First-principles data

According to DFT (r2SCAN), monoclinic Y8Si24O (Pm) (without spin polarization) has a formation energy from the elements of -0.42 eV per atom.